Simulation summary

PbAl2Te4 [I-4] | r²SCAN+rVV10 | magnetic moment per atom: 0.00 μB/atom
FeLi4F7 [F-43m] | r²SCAN+U | max. atomic moment: 4.13 Bohr magnetons | volume magnetization μ_0M: 0.00 T | min(E_non-FM) − E_FM: -1 meV per magnetic atom
BeLi3RbO3 [Cmcm] | PBE | density ρ: 3.14 g/cc | ΔE vs. competing phases: 14 meV per atom | cohesive energy: 4.26 eV/atom
VIr3 [Pm-3m] | r2SCAN | formation energy from the elements: -0.54 eV/atom